Calculated properties

Within r2SCAN+rVV10, t-HfO2:Sc (P42/nmc) with 12.5% Sc on the cation sublattice and 3.12% charge-compensating V_O on the O sublattice (on a (001) polar-phase template at 0% epitaxial strain, in its own energetically favored orientation, one Hf28Sc4O62 quasirandom configuration) (remark: the tetragonal cell is distorted, and is tetragonal only on average) is found to have a Z*(Sc), mean of 3.91 e, a Z*(Hf), mean of 5.18 e and a Z*(O), mean of -2.59 e.